Within MACE-MPA-0+D3(BJ) (machine-learned potential), ordered Mg0.5Cd0.5Cl2 in C2/m, no. 12 (remark: without LO-TO splitting) is found to have a highest Γ-point phonon frequency of 286 cm^-1. Ga4Ni3 in C2/m, no. 12 was studied in SevenNet-0 (machine-learned potential) (remark: without LO-TO splitting), where its highest Γ-point phonon frequency equals 265 cm^-1. ordered Zr0.2Ti0.8N in I4/mmm, no. 139 was studied in DFT-LDA (remark: without LO-TO splitting), where its highest Γ-point phonon frequency equals 669 cm^-1. Within PET-OMat-S (machine-learned potential), Ni3Pt2Co in C2/m, no. 12 (remark: without LO-TO splitting) is found to have a highest Γ-point phonon frequency of 266 cm^-1. Within PET-OMAD-S (machine-learned potential), PdAuSn8 in C222 (remark: without LO-TO splitting) is found to have a highest Γ-point phonon frequency of 157 cm^-1. Within PET-OMAD-S (machine-learned potential), Hf5C2N3 in R-3m, no. 166 (remark: without LO-TO splitting) is found to have a highest Γ-point phonon frequency of 633 cm^-1. CuAgClBr in P3m1, no. 156 was studied in PET-MAD-S 1.6+D3(BJ) (machine-learned potential) (remark: without LO-TO splitting), where its highest Γ-point phonon frequency equals 248 cm^-1. ordered TaAs0.5P0.5 in Imm2, no. 44 was studied in GGA-PBE (remark: without LO-TO splitting), where its highest Γ-point phonon frequency equals 375 cm^-1. Within SevenNet-l3i5 (machine-learned potential), InCu3O2 in P2 (remark: doubtful: it relaxed to a cell whose proportions differ from the given one's by over 8%; without LO-TO splitting) is found to have a highest Γ-point phonon frequency of 618 cm^-1. Within GGA-PBEsol, Sn2Co2Th in P4/nmm, no. 129 (remark: without LO-TO splitting) is found to have a highest Γ-point phonon frequency of 272 cm^-1. Within PET-OMat-S (machine-learned potential), HfTiCN in P4/mmm, no. 123 (remark: without LO-TO splitting) is found to have a highest Γ-point phonon frequency of 610 cm^-1. Within GGA-PBEsol, Al2NiNb in I-4m2, no. 119 (remark: without LO-TO splitting) is found to have a highest Γ-point phonon frequency of 373 cm^-1.